Calculated properties

| Crystal | Symmetry | System | Functional | Result |
|---|---|---|---|---|
| Hf3Fe2Cu | P4/mmm, tetragonal | - | PBEsol+DMFT | highest long-lived on-site d-electron moment in the paramagnetic (PM) phase 0.220 μB; largest unscreened (instantaneous) d-shell local moment 1.674 μB |
| CsYCdBr6 | P312 | (11-20) surface, 7.2 Å film | SOGGA | EA 3.3 eV |
| Ba2CN2I2 | C2/m | (010) surface, 9.5 Å film | r2SCAN | γ_surf 0.3 J/m² |
| MgSb2F8 | C2/m, monoclinic | sheet, 2 layers | HSE06+D3 | calculated Eg (direct) 6.391 eV; hole effective mass (harmonic mean over directions) 2.363 m_0 |